First-principles data

According to r2SCAN, a neutral platinum-site vacancy (6-fold site) in La3Rh2Pt7 (space group C2/m) (36-atom supercell) has a N(E) within ~0.4 eV of EF of 0.712 states/eV per atom.
According to HSE06, a neutral scandium-site vacancy (12-fold site) in Sc3AgIn2 (space group P4/mmm) (24-atom supercell) has a N(E) within ~0.4 eV of EF of 0.582 states/eV per atom.
At the r2SCAN+SOC level, a neutral carbon-site vacancy in Ti2GaC (space group R-3m) (28-atom supercell) shows a N(E) within ~0.4 eV of EF of 0.484 states/eV per atom.
At the r2SCAN level, Ti4TaV3C4 (space group R3m) shows a N(E) within ~0.4 eV of EF of 0.749 states/eV per atom.
According to r2SCAN+rVV10, Ca3CuN2O (space group P4/mmm) has a N(E) within ~0.4 eV of EF of 0.446 states/eV per atom.
According to BEEF-vdW, NbW2Mo3Co7 (space group R3m) has a N(E) within ~0.4 eV of EF of 1.273 states/eV per atom, a spin polarisation in the vicinity of the Fermi level of -8.40 % and a largest atomic spin magnetic moment of 1.180 μ_B.
At the r2SCAN-L level, a neutral carbon-on-molybdenum antisite (site 1 of 2) in TiMoSiC3 (space group P3m1) (48-atom supercell) shows a N(E) within ~0.4 eV of EF of 0.226 states/eV per atom.
At the LDA level, a neutral aluminum-site vacancy in Y4Zn3Al (space group Pmmm) (32-atom supercell) shows a N(E) within ~0.4 eV of EF of 0.890 states/eV per atom.